Simulation summary

amorphous In-Zn-O with In:Zn = 1:2, O atom (bonded to 1 In and 3 Zn at 1.94 to 2.36 Å), defect-free, quenched sample 5 by LAK on r2SCAN geometries (remark: such values missed their lab check; a learned potential made the glass) → ¹⁷O quadrupole coupling constant (C_Q) 1.53 MHz
amorphous In-Ga-O with In:Ga = 1:2, O atom (bonded to 1 In and 2 Ga; 3.52 Å from the defect) at interstitial H (charge +1; as a hydroxyl; nearest metals Ga at 2.5 Å, In at 2.6 Å, Ga at 2.6 Å, In at 2.7 Å and In at 2.9 Å) by LAK on r2SCAN geometries (remark: such values missed their lab check; a learned potential made the glass) → ¹⁷O quadrupole coupling constant (C_Q) 3.01 MHz
amorphous In-Zn-O with In:Zn = 1:3, O atom (bonded to 1 In and 3 Zn; to 1 In and 2 Zn without the defect; 2.85 Å from the defect) at an O vacancy (charge +2; the missing O was bonded to 4 Zn; nearest metals Zn at 2.2 Å, Zn at 2.4 Å, Zn at 2.5 Å, Zn at 2.8 Å and Zn at 3.5 Å) by HSE06 on r2SCAN geometries (remark: such values missed their lab check; a learned potential made the glass) → ¹⁷O quadrupole coupling constant (C_Q) 4.69 MHz
non-crystalline In–Ga–Zn oxide with [In]:[Ga]:[Zn] = 1:4:1, O atom (bonded to 3 Ga at 1.85 to 1.87 Å), defect-free, quenched sample 3 by r2SCAN with semicore states (remark: such values missed their lab check; a learned potential made the glass) → ¹⁷O quadrupole coupling constant (C_Q) 5.26 MHz